formula & space group & method & result \\
\hline
CaCu5-type NdPt5 & - & r²SCAN & bare Drude plasma energy 5.25 eV; smallest principal Drude plasma energy ħω_p 4.61 eV; lowest plasmon energy ħω_pl 9.51 eV; Q_LSP (−ε′/ε″) at 633 nm 0.30; fraction of incident sunlight absorbed by an opaque specimen 34 %; T_vis of a 10 nm film 19 % \\
Na2NiV2O4F6·2H2O & P21/c & r2SCAN+U & B/G 1.88; longitudinal wave speed cL 5.20 km/s; shear wave velocity 2.90 km/s; mean sound velocity vm 3.23 km/s; TD 440 K; amorphous limit of the lattice thermal conductivity 1.3 W/(m·K) \\
intermetallic La2RhIn8 & P4/mmm & r²SCAN & CIELAB lightness L* 85; a* coordinate in CIELAB color space -2; CIE b* 5; C*ab 6 \\
PaAsSe & I4/mmm & r²SCAN & shortest As–As distance 2.87 Å; nearest-neighbour Pa–As distance 2.94 Å; nearest-neighbour Pa–Se distance 3.01 Å \\
intermetallic UScTc2 & P4/mmm & r²SCAN & density of states at the Fermi energy 0.82 per eV per atom \\
intermetallic WIr3 & Pmmn & r²SCAN & shortest Ir–Ir distance 2.69 Å; nearest-neighbour W–Ir distance 2.71 Å \\
sodium zinc chromium oxide NaZnCrO4 & I-4 & HSE & computed bandgap 2.4 eV \\
potassium mercury indium fluoride KHgInF6 & P-31c & HSE & computed bandgap 5.0 eV \\
La4O4SeS2 & Amm2 & r2SCAN + SOC & spin splitting ΔEVB 7 meV; valence-band spin-splitting coefficient α 0.12 eV Å; conduction-band spin splitting 0.00 meV; spin-splitting parameter α of the conduction band 0.13 eV Å \\
FeCrO3 & R-3 & r2SCAN+U & elastic constant C15 -7.2 GPa \\
manganese iron gallium oxide Mn2FeGaO6 & P1 & r2SCAN+U & effective DOS Nv (T = 300 K) 1.1e+20 cm^-3; VB1–VB2 splitting in the spin channel of the VBM 0.55 eV; absolute energy difference between the majority- and minority-spin VBMs 1.31 eV \\
AuCu3-type MgPd3 & - & r²SCAN & N_4d(EF) of Pd in states/(eV·Pd atom) 1.01 \\
scandium titanium phosphide Sc5TiP6 & C2/m & r²SCAN & Ti-site Vzz 0.13 ×10²¹ V/m²; Ti quadrupolar asymmetry parameter ηQ 0.24; magnitude of e²qQ/h at the Ti site 0.793 MHz; highest NQR transition frequency for Ti 0.169 MHz \\
BaRh2SnP & I4mm & r²SCAN & optical reflectivity R at 450 nm 38 %; optical reflectivity R at 550 nm 44 %; optical reflectivity R at 633 nm 49 %; optical reflectivity R at 650 nm 48 % \\
Al3BN4 & Cm & r²SCAN & electron effective mass along b 0.32 m0; electron m* at 8° relative to the a–b plane normal 0.40 m0; me* at 8° from a 1.3 m0 \\
barium silver oxide BaAgO2 & P4/mmm & r²SCAN & T_vis of a 10 nm film 89 %; energy width ΔE of the hyperbolic window 1.77 eV; mean imaginary dielectric constant ε₂ due to interband transitions at wavelengths of 800 to 2500 nm 0.31 \\
C18H18Cl2N2O2 & P-1 & r2SCAN+rVV10 & heat of formation -0.2 eV per atom \\
EuCd(OH)2Cl2 & P3m1 & r²SCAN & Eu-site Vzz 13.0 ×10²¹ V/m²; Eu quadrupolar asymmetry parameter ηQ 0.00; magnitude of e²qQ/h at the Eu site 283 MHz; highest NQR transition frequency for Eu 84.9 MHz; Cd-site Vzz 10.0 ×10²¹ V/m²; Cd quadrupolar asymmetry parameter ηQ 0.00 \\
Ba2GeN2 & Cmce & r²SCAN & average QTAIM charge of Ba 1.38 e; average QTAIM charge of Ge 0.61 e; average QTAIM charge of N -1.69 e \\
intermetallic Ta2Nb3Ru & Cmmm & r²SCAN & ε′(633 nm) -5.1; ε2 at 633 nm 30 \\
Cs2PtBr4Cl2 & I4/mmm & r2SCAN + SOC & spin splitting ΔEVB 0.00 meV; valence-band spin-splitting coefficient α 0.00 eV Å; conduction-band spin splitting 0.00 meV; spin-splitting parameter α of the conduction band 0.00 eV Å \\
strontium copper selenide SrCu2Se2 & I4/mmm & r²SCAN & conduction-band effective mass parallel to the ab plane 0.32 m0; me*[001] 0.23 m0 \\
C6H8N2O6 & P-1 & r2SCAN+rVV10 & CBM effective mass 3.50 m0 \\
intermetallic Zr4Ru5Sn & P4/mmm & r²SCAN & electron occupation of the 4d subshell per zirconium atom 2.9; occupied Zr 4d band center relative to the Fermi level -3.00 eV; electron occupation of the 4d subshell per ruthenium atom 7.4; occupied Ru 4d band center relative to the Fermi level -2.77 eV; electron occupation of the 5s subshell per tin atom 1.2; occupied Sn 5s band center relative to the Fermi level -9.01 eV \\